Calculated properties

- AgInTe2 (silver indium telluride) (space group R-3m), (11-20) slab, 6.3-Å-thick slab: MACE-MPA-0 (machine-learned potential) specific surface energy 0.37 J m⁻²
- Cs3BrI2 (space group Cmmm): DFT (PBE) CBM effective mass 0.30 m_e
- TiNiGeSi (100) (space group Pmn21), 7.7-Å-thick slab: DFT-LDA average DOS within approximately ±0.2 eV of the Fermi level 0.533 states/eV per atom
- ScNi6C2TeS (space group Pm): DFT-LDA average volume per atom 12.7 Å³ per atom
- InGa3C3 (indium gallium carbide) (space group P-6m2): PET-OMat-S (machine-learned potential) second-order elastic constant C44 26.11 GPa
- Ba2PtAuAs2 (space group P-6m2): SevenNet-0 (machine-learned potential) second-order elastic constant C44 17.50 GPa
- Ni2SeS (space group P3m1), P substituting for S, 1 in 9: DFT (PBEsol) a-axis lattice constant 3.522 angstrom, unit cell dimension c 5.114 angstrom, mean distance between the dopant and its 6 nearest neighbours 2.313 angstrom, ΔV/V (per-atom volumes) -0.123 %
- WSTe (space group R3m), 2D sheet, number of layers: 2: rev-vdW-DF2 (remark: doubtful) work function 5.75 eV
- ullmannite nickel antimony sulfide, neutral vacant sulfur site, 24-atom simulation cell: r2SCAN meta-GGA average DOS within approximately ±0.4 eV of the Fermi level 0.453 states/eV per atom
- WMoS2Se2 (space group P-6m2), substitutional iron impurity at the molybdenum site, x_Fe = 11.1%: DFT-LDA total magnetization of the cell 1.999 μ_B, highest spin moment of any atom 1.334 μ_B
- FeNiTlS2 (space group I-4m2), (100) surface, 5.5 Å film: DFT (PBEsol) (remark: not the ground state) work function 4.39 eV
- 2H-aluminum phosphide (11-20), 3.9-Å-thick slab: r²SCAN+D3(BJ) (remark: doubtful: it includes the strain energy of another functional's geometry) specific surface energy 0.92 J m⁻²